Simulation summary

Compound  Space group  Theory  Result
HgC10N2H8Br2  Cmmm  r²SCAN+rVV10  mean Bader basin volume V_Bader of N 13.6 Å^3; mean Bader basin volume V_Bader of H 5.7 Å^3; mean Bader basin volume V_Bader of Hg 19.9 Å^3; mean Bader basin volume V_Bader of C 11.3 Å^3; mean Bader basin volume V_Bader of Br 36.7 Å^3
MgTiCoNi intermetallic  F-43m  DFT (r2SCAN)  mean Bader basin volume V_Bader of Mg 5.0 Å^3; mean Bader basin volume V_Bader of Ti 10.5 Å^3; mean Bader basin volume V_Bader of Co 18.7 Å^3; mean Bader basin volume V_Bader of Ni 19.2 Å^3
V4Ga2C (vanadium gallium carbide)  Fd-3m  DFT (r2SCAN)  mean Bader basin volume V_Bader of V 10.6 Å^3; mean Bader basin volume V_Bader of Ga 15.9 Å^3; mean Bader basin volume V_Bader of C 12.3 Å^3
Y3Sc4 intermetallic  C2/m  DFT (r2SCAN)  mean Bader basin volume V_Bader of Y 27.3 Å^3; mean Bader basin volume V_Bader of Sc 28.9 Å^3
Na3ScSb2Se6  C2/m  r²SCAN+rVV10  mean Bader basin volume V_Bader of Na 9.6 Å^3; mean Bader basin volume V_Bader of Sc 11.1 Å^3; mean Bader basin volume V_Bader of Sb 21.5 Å^3; mean Bader basin volume V_Bader of Se 35.2 Å^3
CaMgF4  P4/nbm  DFT (r2SCAN)  mean Bader basin volume V_Bader of Ca 11.1 Å^3; mean Bader basin volume V_Bader of Mg 4.9 Å^3; mean Bader basin volume V_Bader of F 14.4 Å^3
Ba6As3O  Cmc2_1  r²SCAN+rVV10  mean Bader basin volume V_Bader of Ba 33.8 Å^3; mean Bader basin volume V_Bader of As 51.3 Å^3; mean Bader basin volume V_Bader of O 21.3 Å^3
Cs2SeOF4  Cmcm  DFT (r2SCAN)  mean Bader basin volume V_Bader of Cs 34.3 Å^3; mean Bader basin volume V_Bader of Se 13.7 Å^3; mean Bader basin volume V_Bader of O 17.3 Å^3; mean Bader basin volume V_Bader of F 16.3 Å^3
Y6CdSi2S14  P3  DFT (r2SCAN)  mean Bader basin volume V_Bader of Y 14.6 Å^3; mean Bader basin volume V_Bader of Cd 15.2 Å^3; mean Bader basin volume V_Bader of Si 5.3 Å^3; mean Bader basin volume V_Bader of S 26.5 Å^3
Ca8IrPd2 intermetallic  Cm  DFT (r2SCAN)  mean Bader basin volume V_Bader of Ca 20.7 Å^3; mean Bader basin volume V_Bader of Ir 56.7 Å^3; mean Bader basin volume V_Bader of Pd 56.6 Å^3
La2YCuS5 (lanthanum yttrium copper sulfide)  Pnma  DFT (r2SCAN)  mean Bader basin volume V_Bader of La 20.5 Å^3; mean Bader basin volume V_Bader of Y 14.2 Å^3; mean Bader basin volume V_Bader of Cu 12.9 Å^3; mean Bader basin volume V_Bader of S 26.5 Å^3
Mg17RhZn11 intermetallic  Cm  DFT (r2SCAN)  mean Bader basin volume V_Bader of Mg 7.6 Å^3; mean Bader basin volume V_Bader of Rh 42.8 Å^3; mean Bader basin volume V_Bader of Zn 31.7 Å^3